DFT results

We ran r²SCAN+U on SrLaMnWO6 (I-4) and found that its E_hull is 47 meV atom⁻¹ and its theoretical density is 7.09 g/cc.

We ran r²SCAN+rVV10 on Fr2Zn3S4 (Ibam) and found that its principal component of the electric field gradient at the francium site is -10.3 ×10²¹ V/m², its ηQ(Fr) is 0.61, its principal component of the electric field gradient at the sulfur site is 3.92 ×10²¹ V/m², its ηQ(S) is 0.60, its absolute value of eQV_zz/h at the sulfur nucleus is 6.58 MHz and its max. NQR freq. (S) is 3.48 MHz.